Simulation summary

diamond cubic Si [Fd-3m], Au on Si's site next to N on Si's site, charge -1, Cs symmetry, local vibrational mode: the highest of 2 by r²SCAN => harmonic wavenumber 658 cm-1, harmonic wavenumber (64-site cell, one k-point) 644 cm-1, harmonic wavenumber (¹⁵N in place of ¹⁴N at the defect's N) 641 cm-1